Calculated properties

Ag3TiTe4 (silver titanium telluride) (space group P-43m, no. 215) by PBEsol+DMFT at 600 K with a fixed double counting, paramagnetic → paramagnet's gap by DMFT 0.0 eV, mass enhancement by DMFT 1.03, electronic heat capacity coefficient γ by DMFT, per formula unit 24.3 mJ/(mol K²), largest instantaneous local moment along one axis by DMFT 1.61 μB, paramagnet's largest lasting local moment along one axis by DMFT 0.10 μB
TiVW2 (space group Fm-3m) by r2SCAN+DMFT at 600 K with a fixed double counting, paramagnetic → paramagnet's gap by DMFT 0.0 eV, mass enhancement by DMFT 1.08, instantaneous local moment by DMFT 1.752 μB, lasting local moment by DMFT 0.13 μB
Co21Ga2B6 (space group Fm-3m) by PBEsol+DMFT at 600 K with a fixed double counting, paramagnetic → paramagnet's gap by DMFT 0.0 eV, mass enhancement by DMFT 1.75, electronic heat capacity coefficient γ by DMFT, per formula unit 216.2 mJ/(mol K²), largest instantaneous local moment along one axis by DMFT 1.61 μB, paramagnet's largest lasting local moment along one axis by DMFT 0.59 μB
η-carbide Nb3Cr3C, j: 0.35, double counting: fixed, bands: pbesol, kelvin: 600 by PBEsol+DMFT at 600 K with J = 0.35 eV and a fixed double counting, paramagnetic → paramagnet's gap by DMFT 0.0 eV, mass enhancement by DMFT 1.14, electronic heat capacity coefficient γ by DMFT, per formula unit 4.0 mJ/(mol K²), paramagnet's largest lasting local moment along one axis by DMFT 0.08 μB, largest instantaneous local moment along one axis by DMFT 1.79 μB
LiMn4N4 (space group I4/m), u: 6.8, j: 0.95, double counting: following, bands: pbesol, kelvin: 600 by PBEsol+DMFT at 600 K with U = 6.8 eV and J = 0.95 eV, paramagnetic → paramagnet's gap by DMFT 0.0 eV, paramagnet's largest lasting local moment along one axis by DMFT 3.61 μB, largest instantaneous local moment along one axis by DMFT 3.83 μB
ZrTiB4 (zirconium titanium boride) (space group P6/mmm, no. 191) by PBEsol+DMFT at 600 K with a fixed double counting, paramagnetic → paramagnet's gap by DMFT 0.0 eV, mass enhancement by DMFT 1.07, electronic heat capacity coefficient γ by DMFT, per formula unit 1.7 mJ/(mol K²), largest instantaneous local moment along one axis by DMFT 1.55 μB, paramagnet's largest lasting local moment along one axis by DMFT 0.00 μB
MnZnGe (manganese zinc germanide) (space group P4/nmm, no. 129), double counting: fixed, kelvin: 600 by r2SCAN+DMFT at 600 K with a fixed double counting, paramagnetic → paramagnet's gap by DMFT 0.0 eV, largest instantaneous local moment along one axis by DMFT 2.83 μB
intermetallic HfNiAl (space group P-62m, no. 189) by r2SCAN+DMFT at 600 K with a fixed double counting, paramagnetic → paramagnet's gap by DMFT 0.0 eV, mass enhancement by DMFT 1.06, electronic heat capacity coefficient γ by DMFT, per formula unit 2.6 mJ/(mol K²), largest instantaneous local moment along one axis by DMFT 1.02 μB, paramagnet's largest lasting local moment along one axis by DMFT 0.04 μB